Computed values

formula; symmetry; system; theory; VRH shear modulus G [GPa]; isotropic Young's modulus in the Voigt–Reuss–Hill (VRH) scheme [GPa]; stiffness matrix element C11 [GPa]; stiffness matrix element C12 [GPa]; stiffness matrix element C13 [GPa]; stiffness matrix element C33 [GPa]
ScTiPbN; P-3m1; on the lattice of ScTiSnN; PET-MAD-S 1.6 (machine-learned potential); 79.66; 198.4; 244.1; 93.73; 63.28; 243.0